Relaxed structures from a DFT study of P on C's site at the perfect screw dislocation in SiC (F-43m)

They can include metastable forms and reference structures, such as a clean host or a free molecule. Learned potentials proposed many of the starting structures, and made any amorphous part.

The defect in the dipole's cell (C287PSi288, charge +1), relaxed in r2SCAN:
576
Lattice="16.3671 -15.1168 1.5399 15.8743 15.1168 -1.5401 0 0 12.3218" pbc="T T T"
Si 23.146 7.87 -0.748
C 10.645 7.189 -0.565
C 21.357 7.274 -0.591
Si 10.645 5.307 -0.516
Si 12.426 7.83 -0.461
Si 19.55 10.421 -0.459
C 14.235 4.709 -0.38
C 19.579 4.759 -0.439
Si 16.01 5.357 -0.376
C 16 7.243 -0.409
Si 17.778 7.889 -0.439
C 12.422 9.714 -0.433
C 17.77 9.777 -0.397
Si 14.195 10.362 -0.363
Si 14.262 2.824 -0.271
C 14.175 12.247 -0.252
Si 15.938 12.901 -0.221
C 10.922 -0.39 0.05
Si 31.343 0.29 0.019
Si 23.104 0.422 -0.032
C 15.883 14.788 -0.026
Si 4.425 0.364 0.069
C 19.784 -2.788 0.313
Si 10.873 -2.277 0.297
C 4.376 2.246 0.299
Si 27.679 2.773 0.326
Si 21.557 -2.143 0.37
C 25.902 2.115 0.414
C 9.126 -2.99 0.524
Si 6.15 2.867 0.505
Si 9.089 -4.817 0.602
C 6.146 4.755 0.585
C 23.408 -5.342 0.67
Si 24.057 5.345 0.694
C 24.058 7.232 0.738
C 7.282 -5.363 0.841
Si 7.943 5.34 0.818
C 7.95 7.23 0.774
Si 25.194 -4.741 0.913
C 22.257 4.784 0.921
Si 9.744 7.83 0.931
C 25.171 -2.818 0.992
Si 22.255 2.924 0.998
Si 20.46 7.904 0.987
C 20.459 9.795 1.035
Si 5.422 -2.139 1.145
C 8.271 -0.461 1.121
C 9.805 2.146 1.075
C 11.553 4.686 1.069
Si 13.332 5.328 1.134
Si 18.683 5.382 1.111
C 13.323 7.213 1.096
C 18.678 7.269 1.084
Si 15.101 7.859 1.132
Si 11.522 10.343 1.093
C 3.651 -2.804 1.202
Si 26.959 -2.253 1.214
C 20.491 2.252 1.213
Si 11.576 2.799 1.179
C 16.908 4.737 1.173
C 15.091 9.745 1.169
Si 16.866 10.393 1.169
C 15.164 2.196 1.307
Si 16.93 2.852 1.282
C 16.839 12.279 1.284
C 26.853 -0.376 1.457
C 18.751 -0.288 1.536
Si 9.946 0.269 1.463
Si 15.224 0.313 1.511
Si 28.655 0.275 1.545
Si 20.487 0.364 1.451
C 5.319 -0.258 1.577
C 13.471 -0.345 1.558
Si 1.758 0.32 1.555
C 15.41 -12.936 1.748
Si 13.513 -2.224 1.75
Si 17.19 -12.314 1.791
C 17.083 -2.827 1.77
Si 18.853 -2.166 1.787
C 28.601 2.16 1.808
Si 3.481 2.866 1.845
C 17.171 -10.426 1.903
Si 13.561 -9.806 1.927
Si 18.947 -9.746 1.944
C 15.319 -5.327 1.907
Si 17.118 -4.706 1.894
C 11.752 -2.885 1.853
C 11.785 -10.445 1.981
C 13.512 -7.905 1.984
C 18.978 -7.846 1.998
C 20.719 -5.311 2.022
Si 11.754 -4.766 1.962
Si 8.178 -2.249 2.011
Si 9.971 -7.285 2.123
Si 15.217 -7.173 2.127
Si 20.757 -7.203 2.086
C 9.981 -5.407 2.122
C 22.513 -2.788 2.053
Si 6.999 0.444 2.107
C 7.054 2.309 2.097
Si 24.976 2.802 2.097
Si 22.513 -4.688 2.151
C 24.974 4.694 2.162
Si 23.148 7.879 2.333
Si 6.374 -4.697 2.444
C 8.86 4.698 2.43
C 26.11 -5.408 2.47
C 6.385 -2.795 2.54
Si 23.12 0.445 2.485
C 23.172 2.308 2.495
Si 8.861 2.806 2.496
Si 21.359 5.393 2.503
C 10.64 7.207 2.516
C 21.359 7.276 2.493
Si 24.308 -2.246 2.582
C 19.581 4.761 2.643
Si 10.648 5.317 2.564
Si 12.424 7.837 2.618
Si 17.777 7.886 2.641
C 12.414 9.723 2.648
Si 19.548 10.415 2.62
C 27.878 -2.889 2.738
C 14.231 4.704 2.7
Si 16.008 5.354 2.704
C 15.999 7.24 2.671
C 17.769 9.773 2.682
Si 14.191 10.367 2.717
Si 2.731 -2.185 2.809
Si 29.642 -2.239 2.843
C 12.48 2.164 2.782
C 17.829 2.228 2.842
Si 14.255 2.818 2.81
Si 19.595 2.878 2.751
C 14.166 12.255 2.828
Si 15.932 12.907 2.86
C 29.595 -0.352 3.033
C 21.439 -0.256 3.015
Si 12.531 0.285 3.047
Si 17.873 0.345 3.043
C 10.73 -0.373 3.134
C 2.635 -0.303 3.061
C 16.126 -0.315 3.08
Si 26.069 0.266 3.129
Si 31.348 0.301 3.08
Si 4.368 0.354 3.142
C 15.869 14.795 3.057
C 18.086 -12.913 3.303
Si 14.5 -12.31 3.323
C 14.412 -2.842 3.312
Si 16.181 -2.196 3.276
C 14.475 -10.415 3.433
Si 16.249 -9.774 3.437
Si 14.42 -4.711 3.439
C 19.772 -2.797 3.392
Si 10.829 -2.247 3.378
Si 21.547 -2.133 3.448
C 4.375 2.247 3.381
Si 27.694 2.794 3.415
C 19.832 -10.362 3.492
C 16.245 -7.874 3.508
Si 12.625 -7.279 3.54
Si 18.035 -7.217 3.504
C 12.656 -5.393 3.49
C 18.018 -5.335 3.452
Si 19.806 -4.686 3.515
C 24.393 -0.461 3.47
C 25.925 2.144 3.516
Si 10.883 -9.81 3.572
Si 21.617 -9.729 3.633
C 10.865 -7.925 3.626
C 9.043 -2.819 3.6
Si 6.14 2.921 3.596
C 21.628 -7.846 3.65
Si 9.058 -4.741 3.68
C 6.142 4.782 3.673
Si 23.416 -7.246 3.804
C 23.412 -5.362 3.752
Si 24.051 5.34 3.775
C 24.052 7.229 3.818
C 7.276 -5.346 3.923
Si 7.947 5.346 3.901
C 7.951 7.232 3.859
Si 25.223 -4.817 3.991
C 22.26 4.754 4.008
Si 9.744 7.83 4.03
C 25.252 -2.99 4.068
Si 22.266 2.868 4.088
C 11.547 4.676 4.148
Si 20.455 7.903 4.068
C 20.451 9.788 4.117
Si 5.423 -2.161 4.223
C 9.786 2.119 4.178
Si 13.33 5.324 4.214
Si 18.681 5.382 4.191
C 13.323 7.211 4.174
C 18.675 7.267 4.164
Si 15.101 7.859 4.21
C 15.092 9.746 4.246
Si 11.52 10.339 4.186
Si 16.867 10.395 4.248
C 3.652 -2.816 4.281
Si 27.001 -2.281 4.295
C 20.493 2.249 4.294
Si 11.566 2.785 4.266
C 16.907 4.737 4.254
C 15.163 2.197 4.384
Si 16.929 2.852 4.361
C 16.842 12.283 4.36
C 27.045 -0.392 4.542
Si 20.543 0.37 4.523
C 5.261 -0.294 4.634
C 13.467 -0.343 4.608
C 18.78 -0.285 4.612
Si 1.752 0.331 4.64
Si 15.219 0.313 4.574
Si 28.739 0.276 4.628
Si 6.981 0.416 4.622
Si 9.899 0.244 4.721
C 15.412 -12.925 4.825
Si 13.505 -2.221 4.822
Si 17.18 -12.278 4.853
C 11.745 -2.888 4.912
C 17.086 -2.827 4.852
Si 18.855 -2.166 4.867
C 28.621 2.162 4.888
Si 3.478 2.871 4.925
C 17.158 -10.385 4.959
Si 13.57 -9.79 5.003
Si 18.935 -9.739 5.023
C 13.559 -7.899 5.044
Si 15.339 -7.25 5.035
C 15.332 -5.361 4.97
Si 11.749 -4.768 5.032
Si 17.112 -4.711 4.968
C 11.795 -10.433 5.066
C 18.929 -7.851 5.05
Si 20.716 -7.214 5.148
C 20.703 -5.328 5.097
C 22.489 -2.822 5.112
C 24.385 -0.471 5.145
Si 9.964 -7.287 5.19
C 9.974 -5.407 5.173
Si 22.494 -4.709 5.221
C 7.045 2.239 5.155
Si 24.958 2.797 5.179
C 24.966 4.692 5.243
Si 8.171 -2.3 5.268
Si 23.141 7.87 5.413
Si 6.363 -4.71 5.533
Si 24.298 -2.301 5.486
C 8.853 4.69 5.509
C 26.107 -5.407 5.582
C 6.366 -2.823 5.642
C 8.263 -0.471 5.609
C 23.162 2.24 5.597
Si 8.842 2.797 5.574
Si 10.646 5.306 5.644
Si 21.355 5.394 5.574
C 10.647 7.189 5.595
C 21.353 7.273 5.57
C 19.578 4.758 5.722
Si 12.427 7.83 5.699
Si 17.778 7.889 5.722
C 12.422 9.714 5.728
Si 19.55 10.422 5.701
C 27.873 -2.895 5.843
Si 19.593 2.875 5.828
C 14.235 4.71 5.78
Si 16.01 5.358 5.785
C 16 7.244 5.752
C 17.77 9.777 5.763
Si 14.195 10.362 5.797
Si 2.735 -2.177 5.885
Si 29.637 -2.242 5.936
C 12.497 2.17 5.864
C 17.826 2.226 5.921
Si 14.262 2.825 5.89
C 14.175 12.248 5.907
Si 15.937 12.903 5.938
Si 26.022 0.24 6.031
C 29.593 -0.355 6.146
C 2.664 -0.293 6.139
C 21.38 -0.291 6.119
Si 12.613 0.289 6.125
Si 17.869 0.342 6.112
Si 23.1 0.417 6.129
C 15.882 14.789 6.131
C 10.921 -0.387 6.211
C 16.112 -0.316 6.155
Si 31.343 0.3 6.178
Si 4.425 0.365 6.228
C 18.077 -12.895 6.372
Si 14.509 -12.3 6.402
C 14.405 -2.852 6.384
Si 16.173 -2.199 6.352
C 14.482 -10.41 6.512
Si 16.257 -9.766 6.507
C 16.25 -7.876 6.542
C 18.016 -5.34 6.531
Si 14.424 -4.735 6.495
C 19.771 -2.81 6.473
Si 10.87 -2.273 6.458
Si 21.546 -2.157 6.53
C 4.378 2.247 6.458
Si 27.684 2.778 6.484
C 19.831 -10.358 6.571
Si 10.879 -9.805 6.649
Si 12.649 -7.276 6.595
Si 18.03 -7.226 6.572
C 12.65 -5.389 6.565
Si 19.799 -4.695 6.593
C 25.905 2.116 6.574
Si 21.612 -9.721 6.72
C 10.87 -7.912 6.698
C 21.613 -7.838 6.723
C 9.124 -2.989 6.686
Si 6.152 2.866 6.664
C 6.148 4.753 6.743
C 23.404 -5.346 6.831
Si 9.085 -4.815 6.763
Si 23.41 -7.237 6.881
Si 24.055 5.345 6.855
C 7.953 7.229 6.931
C 24.053 7.231 6.898
C 7.279 -5.363 7.003
Si 7.944 5.34 6.977
Si 25.191 -4.743 7.074
C 22.256 4.783 7.082
Si 9.746 7.828 7.09
Si 20.459 7.905 7.148
C 25.168 -2.82 7.153
C 9.805 2.147 7.237
Si 22.254 2.923 7.158
C 11.553 4.686 7.23
C 18.678 7.269 7.245
C 20.458 9.796 7.196
Si 5.421 -2.139 7.305
C 8.27 -0.461 7.283
Si 11.575 2.8 7.341
C 16.908 4.737 7.334
Si 13.332 5.328 7.295
Si 18.683 5.382 7.272
C 13.324 7.214 7.257
Si 15.101 7.859 7.293
C 15.091 9.745 7.329
Si 11.521 10.341 7.253
Si 16.866 10.393 7.33
C 3.65 -2.803 7.362
Si 26.957 -2.254 7.375
C 20.491 2.25 7.373
Si 16.93 2.851 7.442
C 16.838 12.28 7.443
C 15.164 2.197 7.467
C 26.852 -0.377 7.617
Si 9.946 0.27 7.624
Si 20.486 0.361 7.611
C 5.319 -0.257 7.738
C 13.47 -0.341 7.717
C 18.75 -0.292 7.696
Si 1.757 0.324 7.705
Si 15.224 0.314 7.671
Si 28.654 0.274 7.705
C 15.412 -12.926 7.908
Si 17.179 -12.276 7.929
C 17.081 -2.83 7.929
Si 13.51 -2.22 7.904
Si 18.85 -2.172 7.945
C 17.158 -10.384 8.037
Si 15.337 -7.252 8.048
C 15.329 -5.363 8.039
Si 17.109 -4.713 8.039
C 11.749 -2.882 8.013
C 28.6 2.159 7.969
Si 3.481 2.869 7.999
C 11.789 -10.442 8.141
Si 13.568 -9.796 8.073
Si 18.935 -9.736 8.101
C 13.558 -7.904 8.112
C 18.93 -7.847 8.128
Si 11.75 -4.765 8.115
Si 20.718 -7.206 8.224
C 20.709 -5.317 8.179
C 22.507 -2.793 8.213
Si 8.178 -2.248 8.172
Si 9.964 -7.285 8.278
C 9.977 -5.406 8.282
Si 22.504 -4.694 8.308
Si 6.998 0.445 8.268
C 7.054 2.309 8.258
Si 24.975 2.801 8.257
C 24.974 4.693 8.322
Si 23.148 7.879 8.494
C 26.11 -5.409 8.63
Si 6.373 -4.696 8.606
Si 23.118 0.444 8.645
C 8.861 4.698 8.591
C 6.384 -2.794 8.701
Si 24.304 -2.25 8.742
C 23.172 2.307 8.655
Si 8.861 2.806 8.657
Si 10.648 5.317 8.725
Si 21.359 5.393 8.663
C 10.641 7.207 8.677
C 21.359 7.276 8.654
C 19.581 4.761 8.804
C 15.999 7.24 8.832
Si 12.424 7.836 8.779
Si 17.777 7.887 8.802
C 12.414 9.722 8.808
C 17.769 9.773 8.843
Si 19.548 10.416 8.781
C 27.876 -2.892 8.899
C 12.48 2.164 8.944
Si 19.595 2.877 8.911
C 14.231 4.704 8.861
Si 16.008 5.354 8.865
Si 14.191 10.365 8.878
Si 2.73 -2.183 8.968
Si 29.64 -2.243 9.003
C 17.83 2.228 9.003
Si 14.255 2.818 8.971
C 14.165 12.252 8.989
Si 15.932 12.903 9.021
C 29.592 -0.357 9.193
C 2.632 -0.299 9.217
C 16.126 -0.316 9.24
C 21.438 -0.256 9.175
Si 12.532 0.285 9.208
Si 17.874 0.344 9.203
Si 31.346 0.292 9.238
C 15.868 14.79 9.217
C 10.73 -0.372 9.296
Si 26.067 0.262 9.289
Si 4.367 0.355 9.301
C 18.085 -12.909 9.44
Si 16.181 -2.196 9.431
Si 14.5 -12.311 9.479
C 14.412 -2.843 9.456
Si 10.829 -2.247 9.538
C 4.373 2.248 9.539
C 14.475 -10.416 9.59
C 19.834 -10.359 9.647
Si 16.249 -9.774 9.576
C 16.245 -7.874 9.575
Si 18.034 -7.216 9.642
C 12.656 -5.395 9.639
C 18.018 -5.334 9.609
Si 14.418 -4.712 9.55
C 19.772 -2.797 9.552
Si 21.546 -2.133 9.608
C 24.39 -0.463 9.63
Si 27.69 2.787 9.573
Si 10.883 -9.811 9.726
Si 12.625 -7.281 9.651
Si 19.805 -4.685 9.671
C 25.922 2.141 9.676
Si 21.618 -9.728 9.787
C 10.865 -7.928 9.77
C 21.631 -7.846 9.787
Si 9.058 -4.741 9.84
C 9.043 -2.818 9.762
Si 6.139 2.922 9.756
C 6.142 4.784 9.832
C 23.412 -5.362 9.91
Si 24.053 5.339 9.934
Si 23.418 -7.245 9.954
C 7.951 7.233 10.016
C 24.056 7.229 9.976
C 7.276 -5.346 10.084
Si 7.947 5.346 10.06
Si 25.223 -4.818 10.15
C 25.25 -2.992 10.228
Si 22.266 2.87 10.248
C 22.261 4.755 10.168
Si 9.745 7.83 10.19
Si 20.456 7.904 10.229
C 9.785 2.119 10.339
C 11.547 4.676 10.31
C 13.322 7.211 10.336
C 18.676 7.267 10.326
C 20.452 9.789 10.278
Si 11.521 10.338 10.347
C 3.65 -2.814 10.441
Si 5.423 -2.161 10.384
Si 11.566 2.784 10.428
C 16.907 4.736 10.415
Si 13.329 5.323 10.376
Si 18.682 5.382 10.352
Si 15.101 7.858 10.372
C 15.092 9.745 10.407
Si 16.867 10.394 10.409
Si 26.999 -2.286 10.455
C 15.163 2.196 10.545
C 20.494 2.251 10.454
Si 16.929 2.852 10.521
C 16.842 12.282 10.522
C 27.04 -0.401 10.702
Si 15.22 0.311 10.734
Si 20.545 0.373 10.683
C 5.26 -0.292 10.795
C 13.47 -0.348 10.768
C 18.782 -0.281 10.772
Si 1.753 0.323 10.802
Si 28.732 0.262 10.788
Si 6.98 0.417 10.784
Si 9.9 0.244 10.882
C 15.41 -12.936 10.983
Si 17.189 -12.313 10.992
Si 15.221 -7.168 10.956
C 17.088 -2.823 11.013
Si 13.509 -2.228 10.977
Si 18.859 -2.16 11.026
C 28.605 2.143 11.049
C 17.172 -10.428 11.09
Si 13.567 -9.802 11.148
C 15.318 -5.319 11.099
Si 17.119 -4.702 11.115
C 11.748 -2.891 11.071
Si 3.479 2.866 11.085
C 11.793 -10.436 11.225
Si 18.948 -9.746 11.181
C 13.522 -7.904 11.175
C 18.973 -7.848 11.185
Si 11.752 -4.771 11.185
Si 9.969 -7.288 11.343
Si 20.755 -7.209 11.287
C 9.978 -5.408 11.331
C 20.712 -5.322 11.256
C 22.493 -2.817 11.272
C 24.385 -0.47 11.305
C 7.043 2.24 11.316
Si 24.957 2.797 11.34
Si 22.503 -4.703 11.38
Si 8.172 -2.3 11.429
C 24.967 4.692 11.404
Si 24.301 -2.299 11.646
C 26.108 -5.408 11.742
Si 6.364 -4.71 11.694
Si 8.841 2.798 11.735
C 8.851 4.691 11.67
Si 21.356 5.395 11.735
C 6.366 -2.822 11.803
C 8.263 -0.47 11.769
C 23.163 2.243 11.758
C 27.873 -2.897 12.003
Si 2.735 -2.178 12.048
C 12.498 2.167 12.025
Si 19.593 2.876 11.989
Si 29.637 -2.246 12.097
C 17.827 2.227 12.082
Si 26.021 0.238 12.192
C 29.592 -0.36 12.307
C 2.663 -0.294 12.304
C 16.112 -0.316 12.317
C 21.384 -0.283 12.28
Si 12.615 0.285 12.286
Si 17.87 0.344 12.274
C 18.078 -12.905 12.533
C 14.408 -2.853 12.546
Si 16.175 -2.198 12.514
Si 14.487 -12.342 12.562
C 14.449 -10.456 12.671
C 19.833 -10.359 12.732
Si 16.257 -10.022 12.661
P 16.25 -7.874 12.703
Si 18.273 -7.137 12.743
C 12.652 -5.39 12.726
C 18.049 -5.294 12.694
Si 14.418 -4.732 12.656
Si 10.879 -9.806 12.809
Si 12.644 -7.272 12.756
Si 19.832 -4.659 12.755
Si 21.618 -9.719 12.881
C 10.872 -7.914 12.857
C 21.623 -7.835 12.884
Si 23.419 -7.235 13.042
